r2SCAN meta-GGA gives SrNb3S6 (space group P63/mcm) a number of 4d electrons per niobium atom in filled states of 4.1, a number of 3p electrons per sulfur atom in filled states of 4.6 and an occupied S 3p band center relative to the Fermi level of -3.56 eV. r2SCAN meta-GGA predicts that V3Cu2N (space group P4132) has a number of 3d electrons per vanadium atom in filled states of 3.9, an occupied V 3d band center relative to the Fermi level of -1.92 eV, a number of 3d electrons per copper atom in filled states of 9.6, an occupied Cu 3d band center relative to the Fermi level of -3.37 eV, a number of 2p electrons per nitrogen atom in filled states of 4.1 and an occupied N 2p band center relative to the Fermi level of -5.72 eV.